Computed values

According to r2SCAN with spin-orbit coupling, LiCa3YMg3SeS7 [R3m] has a r²SCAN valence-band split-off gap Δ_so of 0.149 eV, a VBM spin splitting (r2SCAN) of 0.000 meV, a linear spin-splitting coefficient at the valence band maximum (r2SCAN) of 0.04 eV Å, a relative weight of the Rashba component in the r2SCAN valence-band-edge spin texture of 0.00 % and a r2SCAN spin splitting at the conduction band minimum of 0.000 meV.
According to r2SCAN with spin-orbit coupling, CdAl2GeAs4 [#82] has a r²SCAN valence-band split-off gap Δ_so of 0.294 eV, a VBM spin splitting (r2SCAN) of 0.000 meV, a linear spin-splitting coefficient at the valence band maximum (r2SCAN) of 0.03 eV Å, a relative weight of the Rashba component in the r2SCAN valence-band-edge spin texture of 0.00 % and a r2SCAN spin splitting at the conduction band minimum of 0.000 meV.